Calculated properties

DFT-r2SCAN gives WGe2 (Pnma) a states at the Fermi level of 0.11 per eV per atom.

r2SCAN+rVV10 gives Cu2 Na1 Se4 Ta1 (P-42m) a volume of 27.8 Å³/atom.

r2SCAN+rVV10 predicts that Bi5 Ca1 In2 (I4/mmm) has a states at the Fermi level of 0.63 per eV per atom.

DFT-r2SCAN predicts that Co1 Ga2 Ni9 (P4/mmm) has a permittivity at 633 nm (ε1) of -13 and a permittivity at 633 nm (ε2) of 24.

r2SCAN+rVV10 predicts that Ge1 Sb1 Te1 (Pnna) has a field gradient Vzz (Sb) of -19.6 ×10²¹ V/m², a field gradient's asymmetry (Sb) of 0.23, a quadrupole coupling size (Sb) of 257 MHz, a highest NQR line (Sb) of 76.2 MHz, a field gradient Vzz (Te) of -57.6 ×10²¹ V/m² and a field gradient's asymmetry (Te) of 0.36.

DFT-r2SCAN gives Mo1 Nb1 V2 (Pmma) an interband ε2 (0.5 eV) of 120, an interband ε2 (0.75 eV) of 66, an interband ε2 (1 eV) of 50, an interband ε2 (1.25 eV) of 35, an interband ε2 (1.5 eV) of 32 and an interband ε2 (2 eV) of 27.

DFT-r2SCAN gives Ge1 Mg1 Nb1 (P4/nmm) an absorption of a small sphere in water (400 to 700 nm) of 9.1 μm²/μm³ and an absorption of a small sphere in water (700 to 1350 nm) of 5.7 μm²/μm³.

DFT-r2SCAN predicts that Y1 Zn1 (Cmcm) has a reflectance (450 nm) of 38 %, a reflectance (550 nm) of 58 %, a reflectance (633 nm) of 61 % and a reflectance (650 nm) of 60 %.